Relaxed structures from a DFT study of Ru on Hf's site at the I2 stacking fault on (0001) in Hf (P63/mmc)

They can include metastable forms and reference structures, such as a clean host or a free molecule. Learned potentials proposed many of the starting structures, and made any amorphous part.

A guest at one site (Hf119Ru), relaxed in r2SCAN:
120
Lattice="9.5955 -5.54 0 0 11.08 0 -1.5993 -0.9233 25.3368" pbc="T T T"
Hf 1.548 -0.891 2.391
Hf 0.019 1.808 2.413
Hf 8.042 4.621 2.412
Hf 6.396 -3.691 2.456
Hf 4.785 -0.915 2.452
Hf 7.994 -0.93 2.468
Hf 3.212 1.863 2.484
Hf 6.408 1.865 2.466
Hf 1.591 4.601 2.466
Hf 4.804 4.624 2.467
Hf -0.006 7.369 2.485
Hf 3.187 7.395 2.452
Hf 0.015 -0.008 4.917
Hf 4.805 -2.775 4.972
Hf 8.006 -2.778 4.967
Hf 3.183 -0.011 4.966
Hf 6.39 0.002 4.973
Hf 1.59 2.77 4.98
Hf 4.794 2.772 4.99
Hf 7.99 2.777 4.98
Hf -0.004 5.541 4.99
Hf 3.193 5.544 4.973
Hf 6.408 5.535 4.966
Hf 1.6 8.329 4.967
Hf 6.399 -3.693 7.515
Hf 1.596 -0.919 7.508
Hf 4.794 -0.92 7.512
Hf 7.993 -0.926 7.514
Hf -0.003 1.849 7.516
Hf 3.197 1.846 7.518
Hf 6.398 1.847 7.52
Hf 1.601 4.618 7.519
Hf 4.799 4.623 7.514
Hf 7.994 4.62 7.516
Hf 0.001 7.39 7.519
Hf 3.195 7.39 7.513
Hf 4.797 -2.769 10.065
Hf 7.996 -2.77 10.065
Hf -0.001 0 10.054
Hf 3.198 0.001 10.065
Hf 6.394 -0.001 10.065
Hf 1.597 2.77 10.065
Hf 4.795 2.77 10.067
Hf 7.996 2.772 10.066
Hf -0.002 5.541 10.068
Hf 3.197 5.542 10.065
Hf 6.395 5.54 10.064
Hf 1.598 8.311 10.064
Hf 7.996 -4.618 12.636
Hf 3.199 -1.846 12.637
Hf 6.396 -1.845 12.638
Hf 1.599 0.924 12.636
Hf 4.796 0.924 12.637
Hf 7.995 0.924 12.637
Hf -0.001 3.696 12.639
Hf 3.197 3.696 12.638
Hf 6.396 3.695 12.637
Hf 1.599 6.465 12.638
Hf 4.796 6.466 12.637
Hf -0.002 9.235 12.639
Hf 6.397 -3.695 15.188
Hf 1.599 -0.923 15.188
Hf 4.794 -0.925 15.189
Hf 7.992 -0.92 15.187
Hf -0.003 1.845 15.188
Hf 3.193 1.848 15.187
Hf 6.395 1.849 15.188
Hf 1.599 4.62 15.19
Hf 4.797 4.617 15.189
Hf 7.994 4.617 15.195
Hf -0.002 7.386 15.188
Hf 3.197 7.387 15.188
Hf 7.994 -4.617 17.731
Hf 6.394 -1.85 17.731
Hf 3.195 -1.844 17.733
Hf 1.598 0.922 17.727
Hf 4.799 0.923 17.724
Hf 7.997 0.928 17.726
Hf 0.003 3.694 17.725
Hf 3.201 3.699 17.731
Hf 6.397 3.698 17.731
Hf 1.596 6.467 17.733
Hf 4.799 6.463 17.729
Hf -0.004 9.237 17.736
Hf 7.993 -0.923 20.237
Hf -0.009 1.848 20.246
Hf 3.196 1.849 20.238
Hf 6.391 1.854 20.247
Hf 6.406 -3.702 20.26
Hf 1.584 -0.933 20.26
Hf 4.793 -0.921 20.255
Hf 1.595 4.62 20.255
Hf 4.809 4.612 20.26
Hf 8.013 4.607 20.308
Hf 0.001 7.405 20.259
Hf 3.207 7.382 20.255
Hf 8.016 -4.66 22.824
Hf 6.396 -1.854 22.77
Hf 3.187 -1.839 22.786
Hf 1.615 0.94 22.752
Hf 4.81 0.941 22.771
Hf 7.992 0.904 22.751
Hf -0.007 3.677 22.771
Hf 3.207 3.701 22.77
Hf 6.445 3.699 22.825
Hf 1.588 6.472 22.785
Hf 4.798 6.465 22.782
Hf -0.053 9.264 22.844
Hf 6.342 -3.676 25.284
Hf 1.56 -0.872 25.281
Hf 4.799 -0.895 25.283
Hf 7.995 -0.93 25.283
Hf 0.018 1.802 25.282
Hf 3.204 1.851 25.283
Hf 6.445 1.853 25.282
Hf 1.576 4.601 25.283
Hf 4.757 4.655 25.285
Ru 7.365 4.983 25.278
Hf -0.064 7.395 25.282
Hf 3.168 7.404 25.283

A guest at one site (Hf119Ru), relaxed in r2SCAN:
120
Lattice="9.5955 -5.54 0 0 11.08 0 -1.5993 -0.9233 25.3368" pbc="T T T"
Hf 1.579 -0.882 2.414
Hf 0.006 1.792 2.393
Hf 8.027 4.66 2.413
Hf 6.383 -3.683 2.486
Hf 4.784 -0.917 2.468
Hf 8.002 -0.932 2.453
Hf 3.224 1.857 2.486
Hf 6.41 1.854 2.469
Hf 1.604 4.608 2.453
Hf 4.823 4.623 2.468
Hf 0.006 7.391 2.457
Hf 3.196 7.394 2.469
Hf 0.004 0.023 4.919
Hf 4.801 -2.768 4.992
Hf 8.017 -2.773 4.968
Hf 3.198 -0.003 4.981
Hf 6.402 -0.001 4.974
Hf 1.586 2.768 4.968
Hf 4.802 2.772 4.992
Hf 8.002 2.787 4.968
Hf 3.201 5.539 4.975
Hf 6.404 5.537 4.981
Hf 0.004 5.554 4.974
Hf 1.601 8.328 4.968
Hf 6.405 -3.689 7.52
Hf 1.604 -0.921 7.517
Hf 4.804 -0.916 7.521
Hf 8.001 -0.923 7.514
Hf 0.006 1.848 7.51
Hf 3.201 1.851 7.519
Hf 6.407 1.851 7.516
Hf 1.605 4.617 7.514
Hf 4.803 4.623 7.521
Hf 8.002 4.619 7.517
Hf 0.006 7.394 7.517
Hf 3.199 7.391 7.516
Hf 4.802 -2.767 10.069
Hf 8.001 -2.766 10.066
Hf 0.003 0.005 10.056
Hf 3.202 0.004 10.067
Hf 6.403 0.003 10.066
Hf 1.604 2.775 10.066
Hf 4.8 2.773 10.069
Hf 8 2.774 10.066
Hf 0.004 5.545 10.066
Hf 3.201 5.544 10.066
Hf 6.402 5.544 10.068
Hf 1.603 8.315 10.067
Hf 8.001 -4.614 12.641
Hf 3.205 -1.843 12.641
Hf 6.402 -1.842 12.639
Hf 1.604 0.929 12.637
Hf 4.803 0.927 12.64
Hf 8.002 0.926 12.639
Hf 0.005 3.699 12.639
Hf 3.202 3.698 12.639
Hf 6.402 3.697 12.638
Hf 1.604 6.467 12.64
Hf 4.802 6.468 12.638
Hf 0.003 9.24 12.637
Hf 6.4 -3.689 15.189
Hf 1.6 -0.919 15.189
Hf 4.804 -0.919 15.191
Hf 8 -0.919 15.19
Hf 3.201 1.847 15.188
Hf 0.004 1.851 15.189
Hf 6.401 1.852 15.19
Hf 1.6 4.621 15.191
Hf 4.803 4.62 15.19
Hf 7.999 4.62 15.197
Hf 0.003 7.393 15.189
Hf 3.203 7.387 15.188
Hf 8.002 -4.617 17.737
Hf 3.205 -1.839 17.726
Hf 6.403 -1.845 17.734
Hf 1.602 0.929 17.728
Hf 4.808 0.928 17.733
Hf 8.001 0.93 17.731
Hf 0.005 3.695 17.735
Hf 3.203 3.701 17.726
Hf 6.405 3.697 17.732
Hf 1.599 6.468 17.733
Hf 4.806 6.467 17.727
Hf 0.002 9.237 17.733
Hf 1.6 -0.926 20.248
Hf 3.204 1.849 20.239
Hf 4.806 4.614 20.248
Hf 3.202 7.389 20.239
Hf 6.418 -3.696 20.26
Hf 4.803 -0.923 20.257
Hf 8.001 -0.908 20.256
Hf -0.012 1.844 20.261
Hf 6.403 1.865 20.262
Hf 1.603 4.617 20.257
Hf 8.001 4.641 20.31
Hf 0.002 7.405 20.261
Hf 8.001 -4.671 22.845
Hf 6.403 -1.855 22.786
Hf 3.185 -1.839 22.772
Hf 1.626 0.934 22.754
Hf 4.813 0.932 22.772
Hf 8.002 0.929 22.783
Hf 0.005 3.686 22.787
Hf 3.224 3.702 22.772
Hf 6.431 3.738 22.827
Hf 1.596 6.472 22.771
Hf 4.784 6.475 22.753
Hf -0.023 9.278 22.826
Hf 3.196 -3.684 25.284
Hf 6.377 -3.747 25.283
Hf 1.574 -0.879 25.284
Hf 4.776 -0.93 25.284
Hf 0.029 1.793 25.283
Hf 6.414 1.797 25.286
Hf 3.21 1.856 25.284
Hf -1.595 4.588 25.284
Hf 1.629 4.61 25.284
Hf 4.831 4.662 25.284
Hf -0.008 7.336 25.285
Ru -1.593 9.433 25.282

A guest at one site (Hf119Ru), relaxed in r2SCAN:
120
Lattice="9.5955 -5.54 0 0 11.08 0 -1.5993 -0.9233 25.3368" pbc="T T T"
Hf 3.171 0.04 0.008
Hf 1.64 2.74 0.027
Hf 4.743 2.766 0.009
Hf 6.389 -3.72 2.475
Hf 1.571 -0.879 2.478
Hf 4.846 -0.941 2.473
Hf 8.021 -0.941 2.473
Ru 3.82 1.481 2.504
Hf 0.029 1.795 2.475
Hf 6.431 1.807 2.473
Hf 1.655 4.612 2.475
Hf 4.741 4.613 2.478
Hf 7.982 4.611 2.474
Hf 0.015 7.401 2.475
Hf 3.193 7.395 2.475
Hf 3.175 0.039 4.932
Hf 1.645 2.738 4.907
Hf 4.747 2.761 4.931
Hf 4.791 -2.764 4.988
Hf 7.999 -2.776 4.972
Hf -0.025 -0.015 5.004
Hf 6.389 -0.002 4.973
Hf 7.982 2.763 4.988
Hf 0.001 5.531 4.973
Hf 6.379 5.524 4.986
Hf 3.193 5.56 5.004
Hf 1.599 8.324 4.985
Hf 6.396 -3.698 7.511
Hf 1.6 -0.927 7.517
Hf 4.784 -0.917 7.504
Hf 7.979 -0.918 7.508
Hf 6.381 1.849 7.504
Hf 0.01 1.858 7.502
Hf 3.174 1.856 7.455
Hf 1.591 4.596 7.504
Hf 4.797 4.612 7.517
Hf 7.989 4.614 7.526
Hf -0.001 7.383 7.51
Hf 3.194 7.387 7.526
Hf 4.793 -2.77 10.059
Hf 7.992 -2.773 10.057
Hf -0.01 0 10.062
Hf 3.193 -0.004 10.061
Hf 6.392 -0.003 10.06
Hf 1.595 2.767 10.053
Hf 4.794 2.768 10.06
Hf 7.988 2.766 10.059
Hf -0.004 5.538 10.057
Hf 3.189 5.54 10.063
Hf 6.391 5.54 10.066
Hf 1.591 8.306 10.066
Hf 7.992 -4.616 12.633
Hf 3.194 -1.845 12.632
Hf 6.392 -1.849 12.63
Hf 1.594 0.922 12.629
Hf 4.793 0.921 12.628
Hf 7.992 0.921 12.631
Hf -0.003 3.689 12.631
Hf 3.194 3.691 12.63
Hf 6.389 3.689 12.631
Hf 1.593 6.46 12.633
Hf 4.791 6.461 12.635
Hf -0.006 9.233 12.634
Hf 6.39 -3.695 15.184
Hf 1.593 -0.925 15.181
Hf 4.793 -0.926 15.182
Hf 7.99 -0.927 15.182
Hf -0.006 1.844 15.184
Hf 3.193 1.844 15.178
Hf 6.39 1.844 15.182
Hf 1.592 4.614 15.18
Hf 4.791 4.614 15.183
Hf 7.989 4.615 15.182
Hf -0.007 7.385 15.184
Hf 3.191 7.385 15.184
Hf 7.99 -4.618 17.725
Hf 3.192 -1.847 17.726
Hf 6.392 -1.848 17.725
Hf 1.595 0.923 17.732
Hf 4.792 0.924 17.726
Hf 7.99 0.92 17.726
Hf -0.006 3.693 17.725
Hf 3.193 3.69 17.724
Hf 6.394 3.691 17.723
Hf 1.596 6.461 17.723
Hf 4.794 6.465 17.726
Hf -0.005 9.234 17.725
Hf 1.595 -0.923 20.249
Hf 4.789 -0.924 20.248
Hf 3.191 1.842 20.249
Hf 1.591 4.612 20.245
Hf 4.789 4.616 20.244
Hf 7.991 4.617 20.246
Hf -0.009 7.385 20.244
Hf 6.394 -3.696 20.252
Hf 7.992 -0.927 20.252
Hf -0.003 1.842 20.254
Hf 6.388 1.841 20.251
Hf 3.194 7.389 20.251
Hf 8.005 -4.606 22.789
Hf 3.181 -1.838 22.79
Hf 6.383 -1.842 22.783
Hf 1.576 0.932 22.84
Hf 4.779 0.928 22.79
Hf 7.994 0.92 22.785
Hf -0.008 3.674 22.788
Hf 3.198 3.685 22.776
Hf 6.393 3.692 22.768
Hf 1.595 6.462 22.767
Hf 4.797 6.461 22.784
Hf 0.004 9.232 22.776
Hf 3.194 -3.685 25.29
Hf 6.403 -3.703 25.304
Hf 4.792 -0.926 25.3
Hf 6.383 1.838 25.29
Hf -1.593 4.608 25.304
Hf 1.598 4.634 25.272
Hf 4.777 4.599 25.292
Hf 7.976 4.601 25.273
Hf 0.001 7.404 25.292

A guest at one site (Hf119Ru), relaxed in r2SCAN:
120
Lattice="9.5955 -5.54 0 0 11.08 0 -1.5993 -0.9233 25.3368" pbc="T T T"
Hf 6.403 -3.693 2.485
Hf 1.619 -0.917 2.488
Hf 4.784 -0.909 2.485
Hf 7.995 -0.924 2.469
Hf 0.015 1.861 2.488
Hf 6.39 1.857 2.481
Hf 1.604 4.598 2.485
Hf 4.803 4.606 2.481
Hf 7.999 4.618 2.475
Hf 0.003 7.392 2.485
Hf 3.197 7.386 2.469
Hf 3.194 1.844 2.553
Hf 4.798 -2.758 4.986
Hf 8.009 -2.777 5.001
Hf -0.022 -0.013 4.978
Hf 6.423 -0.011 4.972
Hf 4.775 2.757 5.02
Hf 7.979 2.76 5
Hf 0.01 5.535 4.986
Hf 6.38 5.53 5
Hf 3.202 5.568 4.972
Hf 1.6 8.325 5.001
Hf 3.199 0.039 5.057
Hf 1.633 2.751 5.057
Hf 6.386 -3.704 7.514
Hf 1.557 -0.89 7.512
Hf 4.844 -0.924 7.5
Hf 8.024 -0.934 7.526
Hf 0.007 1.794 7.512
Hf 6.339 1.797 7.523
Hf 4.726 4.592 7.523
Hf 7.964 4.598 7.529
Hf 1.621 4.658 7.5
Hf -0.014 7.383 7.514
Hf 3.203 7.416 7.526
Ru 3.337 1.927 8.067
Hf 8.012 -2.784 10.045
Hf 3.214 0.03 9.958
Hf 1.633 2.769 9.958
Hf 1.595 8.331 10.045
Hf 4.815 -2.751 10.055
Hf -0.013 -0.007 10.06
Hf 6.415 -0.008 10.058
Hf 4.822 2.784 10.059
Hf 7.99 2.756 10.055
Hf 0.025 5.545 10.055
Hf 6.382 5.542 10.055
Hf 3.2 5.56 10.058
Hf 7.996 -4.609 12.631
Hf 6.411 -1.854 12.628
Hf 3.205 -1.836 12.603
Hf 1.614 0.932 12.597
Hf 4.802 0.923 12.615
Hf 8.009 0.929 12.63
Hf 0.012 3.694 12.603
Hf 3.2 3.698 12.615
Hf 6.412 3.702 12.639
Hf 1.6 6.479 12.628
Hf 4.809 6.472 12.63
Hf 0.006 9.229 12.631
Hf 6.403 -3.692 15.174
Hf 1.609 -0.915 15.159
Hf 4.802 -0.92 15.163
Hf 8.01 -0.925 15.165
Hf 6.4 1.846 15.168
Hf 0.012 1.851 15.159
Hf 3.205 1.851 15.164
Hf 1.604 4.619 15.163
Hf 4.798 4.62 15.168
Hf 8.002 4.62 15.175
Hf 0.004 7.392 15.174
Hf 3.204 7.4 15.165
Hf 8.004 -4.611 17.709
Hf 3.204 -1.842 17.705
Hf 6.403 -1.841 17.707
Hf 1.605 0.927 17.704
Hf 4.803 0.927 17.708
Hf 8.002 0.926 17.71
Hf 0.007 3.696 17.705
Hf 3.204 3.697 17.708
Hf 6.403 3.697 17.708
Hf 1.607 6.466 17.707
Hf 4.803 6.467 17.71
Hf 0.009 9.238 17.709
Hf 6.401 -3.691 20.232
Hf 1.603 -0.92 20.23
Hf 4.802 -0.922 20.229
Hf 8 -0.922 20.23
Hf 0.005 1.849 20.23
Hf 3.202 1.849 20.23
Hf 6.401 1.849 20.231
Hf 1.603 4.62 20.229
Hf 4.801 4.619 20.231
Hf 8 4.619 20.229
Hf 0.004 7.389 20.232
Hf 3.202 7.389 20.23
Hf 8.002 -4.614 22.765
Hf 3.201 -1.844 22.764
Hf 6.402 -1.843 22.762
Hf 1.604 0.927 22.766
Hf 4.8 0.928 22.764
Hf 8.001 0.925 22.766
Hf 0.004 3.695 22.764
Hf 3.203 3.693 22.764
Hf 6.404 3.698 22.762
Hf 1.605 6.466 22.762
Hf 4.801 6.467 22.766
Hf 0.005 9.238 22.765
Hf 3.201 -3.688 25.29
Hf 6.402 -3.695 25.287
Hf -1.596 -0.921 25.288
Hf 1.601 -0.914 25.292
Hf 4.799 -0.922 25.281
Hf 0.008 1.844 25.292
Hf 3.193 1.844 25.29
Hf 6.397 1.847 25.287
Hf -1.594 4.617 25.29
Hf 1.601 4.617 25.281
Hf 4.798 4.617 25.287
Hf 0.001 7.392 25.287

A guest at one site (Hf119Ru), relaxed in r2SCAN:
120
Lattice="9.5955 -5.54 0 0 11.08 0 -1.5993 -0.9233 25.3368" pbc="T T T"
Hf 6.396 -3.69 2.475
Hf 1.606 -0.918 2.475
Hf 4.798 -0.909 2.497
Hf 7.991 -0.909 2.475
Hf 0.001 1.861 2.472
Hf 3.201 1.85 2.475
Hf 6.404 1.857 2.481
Hf 1.606 4.63 2.475
Hf 4.799 4.632 2.496
Hf 7.991 4.622 2.476
Hf 0.001 7.405 2.49
Hf 3.193 7.397 2.482
Hf 4.799 -2.767 5.002
Hf 7.969 -2.741 4.972
Hf -0.002 -0.013 4.974
Hf 3.177 0.011 5.016
Hf 6.397 0.021 5.013
Hf 1.624 2.799 4.974
Hf 4.794 2.773 5.002
Hf 7.987 2.789 5.019
Hf -0.001 5.535 4.995
Hf 6.417 5.55 5.015
Hf 3.196 5.562 5.013
Hf 1.608 8.329 5.02
Hf 0 1.887 7.427
Hf 6.391 -3.684 7.54
Hf 7.993 -0.908 7.545
Hf 3.206 1.857 7.539
Hf 1.604 4.632 7.545
Hf 0 7.361 7.522
Hf 1.532 -0.885 7.597
Hf 4.795 -0.928 7.553
Hf 6.383 1.864 7.558
Hf 4.802 4.612 7.553
Hf 8.061 4.653 7.596
Hf 3.213 7.404 7.559
Ru -0.003 0.383 9.514
Hf 8.026 -2.823 10.049
Hf 1.566 2.714 10.049
Hf 4.826 -2.811 10.097
Hf 3.242 -0.047 10.085
Hf 6.4 -0.015 10.091
Hf 4.766 2.728 10.097
Hf 7.98 2.754 10.061
Hf -0.001 5.55 10.081
Hf 3.194 5.525 10.091
Hf 6.352 5.493 10.084
Hf 1.614 8.292 10.06
Hf 7.978 -4.624 12.62
Hf 6.43 -1.868 12.633
Hf 1.618 0.917 12.621
Hf 4.782 0.895 12.648
Hf 8 0.957 12.631
Hf 0 3.722 12.637
Hf 3.166 3.671 12.633
Hf 4.814 6.435 12.649
Hf 1.597 6.497 12.631
Hf 0 9.246 12.594
Hf 3.239 -1.876 12.656
Hf 6.357 3.664 12.655
Hf 1.591 -0.924 15.134
Hf -0.001 1.839 15.122
Hf 8.002 4.616 15.133
Hf -0.001 7.411 15.15
Hf 6.415 -3.707 15.159
Hf 4.803 -0.937 15.186
Hf 7.997 -0.921 15.179
Hf 3.178 1.833 15.159
Hf 6.397 1.835 15.188
Hf 1.597 4.618 15.179
Hf 4.789 4.601 15.186
Hf 3.196 7.377 15.188
Hf 8.002 -4.62 17.71
Hf 3.192 -1.844 17.712
Hf 6.398 -1.848 17.709
Hf 1.594 0.92 17.709
Hf 4.798 0.924 17.711
Hf 8 0.922 17.71
Hf 0.001 3.684 17.707
Hf 3.198 3.692 17.71
Hf 6.405 3.695 17.711
Hf 1.596 6.461 17.709
Hf 4.8 6.464 17.711
Hf 0.001 9.236 17.705
Hf 6.396 -3.692 20.228
Hf 1.597 -0.921 20.228
Hf 4.797 -0.922 20.231
Hf 7.996 -0.924 20.229
Hf 0.001 1.848 20.225
Hf 3.196 1.846 20.227
Hf 6.394 1.847 20.231
Hf 1.596 4.619 20.231
Hf 4.798 4.618 20.23
Hf 7.996 4.617 20.227
Hf 0 7.389 20.228
Hf 3.197 7.386 20.229
Hf 7.996 -4.613 22.758
Hf 3.2 -1.844 22.762
Hf 6.399 -1.84 22.764
Hf 1.602 0.929 22.763
Hf 4.797 0.929 22.764
Hf 7.997 0.927 22.761
Hf -0.001 3.699 22.765
Hf 3.198 3.696 22.761
Hf 6.399 3.699 22.764
Hf 1.601 6.468 22.764
Hf 4.796 6.469 22.764
Hf 0.001 9.237 22.762
Hf 7.996 -6.455 25.287
Hf 3.196 -3.681 25.288
Hf 6.398 -3.688 25.279
Hf 1.603 -0.919 25.283
Hf 4.791 -0.918 25.287
Hf 7.995 -0.912 25.287
Hf 6.4 1.849 25.285
Hf -0.002 1.852 25.279
Hf 3.199 1.859 25.288
Hf 1.605 4.624 25.287
Hf 4.793 4.621 25.283
Hf -0.005 7.388 25.285
